First-principles data

## monoclinic hafnium oxide (P2_1/c), calcium atom occupying a hafnium lattice site adjacent to a fluorine atom occupying an oxygen lattice site (Ca(Hf)–F(O)), charge -1, on the O site with 3 Hf at 2.04 to 2.14 Å, atom: Ca with 6 O at 2.19 to 2.38 Å and 1 F at 2.24 Å, part of the defect
r²SCAN results
ground-state Bader charge of Ca: 1.57 e